{"compound": "Co2WSi2", "space_group": "I4/mmm", "method": "r2SCAN-L", "theoretical band gap [eV]": 0.00}
{"compound": "LaInZnTe3", "space_group": "P21/m", "method": "mBJ", "theoretical band gap [eV]": 1.04}
{"compound": "Cd8S3O2SeTe2", "space_group": "Pmm2", "method": "PBEsol", "theoretical band gap [eV]": 0.00}
{"compound": "AgCuIn2S4", "space_group": "I-42m", "system": "(100) surface, 8.5 Å film", "method": "HSE06", "theoretical band gap [eV]": 1.46}
{"compound": "Na5InS4", "space_group": "P21/m", "method": "HISS", "theoretical band gap [eV]": 3.57}
{"compound": "LaGa2Ge2", "space_group": "P-3m1", "method": "PBEsol", "theoretical band gap [eV]": 0.00}
{"compound": "K2NiCl5", "space_group": "I4mm", "method": "HSE06", "theoretical band gap [eV]": 1.68}
{"compound": "CrBO4 (100)", "space_group": "I-4", "system": "4.6 Å thin film", "method": "HSE06", "theoretical band gap [eV]": 2.75}
{"compound": "RhAu4 (110)", "space_group": "I4/m", "system": "13.5 Å thin film", "method": "HSE06", "theoretical band gap [eV]": 0.00}
{"compound": "PtPd2Te6", "system": "thin film exposing the (11-20) face, ~10 Å thick ({10-10} of the parent hexagonal lattice), outermost Te replaced by S", "method": "r²SCAN", "theoretical band gap [eV]": 0.00}
{"compound": "Ba2Ag", "space_group": "I4/mmm", "system": "(110) surface, 11.5 Å film", "method": "HSEsol+SOC", "theoretical band gap [eV]": 0.00}
{"compound": "Cs4Cl3Br (100)", "space_group": "I4/mmm", "system": "3.5 Å thin film", "method": "HSE06", "theoretical band gap [eV]": 5.17}
{"compound": "B8P6SbAs", "space_group": "Amm2", "method": "HSE06", "theoretical band gap [eV]": 1.72}
{"compound": "Au2LiPO4", "space_group": "I-4", "method": "PBEsol", "theoretical band gap [eV]": 0.00}
{"compound": "Sb4In2Se3S5Cl2", "space_group": "P1", "method": "TASK", "theoretical band gap [eV]": 1.75}
{"compound": "CoAgAl2", "space_group": "Cmme", "method": "HSE06", "theoretical band gap [eV]": 0.00}
{"compound": "ZrTa2C (100)", "space_group": "Cmmm", "system": "9.6 Å thin film", "method": "PBEsol", "theoretical band gap [eV]": 0.00}
{"compound": "VW4Si3 (101)", "space_group": "I4/mcm", "system": "10.7 Å thin film", "method": "HISS", "theoretical band gap [eV]": 0.00}
{"compound": "Lu2BiO2", "system": "thin film exposing the (101) face, thickness: approx. 7 Å, indexing: ordered cell, substitution: Sc for outermost Lu", "method": "HSE06", "theoretical band gap [eV]": 0.00}
{"compound": "Cs2RbGaF6", "space_group": "Fm-3m", "method": "r2SCAN+rVV10+SOC", "theoretical band gap [eV]": 6.93}
{"compound": "SnGeO3", "space_group": "P21/c", "system": "two-dimensional crystal, 2 ML", "method": "rVV10", "theoretical band gap [eV]": 2.02}
{"compound": "NbV3Rh4In2", "space_group": "Amm2", "method": "vdW-DF-cx", "theoretical band gap [eV]": 0.00}
{"compound": "CdZn2Se3", "space_group": "P31m", "method": "r²SCAN", "theoretical band gap [eV]": 1.48}
{"compound": "CsAuTeSe2", "space_group": "C2/c", "system": "(001) surface, 14.5 Å film", "method": "r2SCAN+D4", "theoretical band gap [eV]": 1.69}
{"compound": "Mn6Sn2CN", "space_group": "C2/m", "method": "BEEF-vdW", "theoretical band gap [eV]": 0.00}
{"compound": "Sr3PdSn3Bi2", "space_group": "P-62m", "method": "WC", "theoretical band gap [eV]": 0.00}
{"compound": "CrFe3Sb4 (10-10)", "space_group": "P-3m1", "system": "3.4 Å thin film", "method": "HSE06", "theoretical band gap [eV]": 0.00}
{"compound": "Zr5Ag", "space_group": "P4/mmm", "method": "HSE06", "theoretical band gap [eV]": 0.00}
{"compound": "PtB (10-10)", "space_group": "P-3m1", "system": "8.0 Å thin film", "method": "HSE06", "theoretical band gap [eV]": 0.00}
{"compound": "In3Ga3SSe5", "space_group": "Cm", "system": "sheet, 1 layer", "method": "rVV10", "theoretical band gap [eV]": 1.31}
{"compound": "Ni5Si", "system": "thin film exposing the (010) face, ca. 11 Å thick, outermost nickel exchanged for cobalt", "method": "HSE12s", "theoretical band gap [eV]": 0.00}
{"compound": "ScTeI", "space_group": "P3m1", "method": "r2SCAN+D3(BJ)", "theoretical band gap [eV]": 1.58}